Calculated properties

* Sr3Ga2As4 [C2/c], carriers: electrons: PBEsol, with HSE06's band energies size of the Seebeck coefficient with 10¹⁸ electrons per cm³, by that model 390 μV/K, electrons' density-of-states mass on HSE06's bands 0.60 mₑ